Simulation summary

According to DFT-PBEsol, the band of the O-H stretch of hydrogen-bonded OH bonded to Si (mixed with the antisymmetric C-H stretch of CH3 bonded to N; C-H stretch of CH3 bonded to N; the lower in wavenumber of 2 such; one mode per cell) at the reacting site before the step O-Mo(NMe2)3* → O-MoH(NMe2)2* + MeN=CH2 (earlier: Mo(NMe2)4 binds at O-H and loses NMe2 as HNMe2) on low-cristobalite SiO2(101) (single-silanol coverage: 4.9 nm⁻²) (cell covering 1.6 square nanometres) has a mean length of the stretching bonds of 1.037 Å.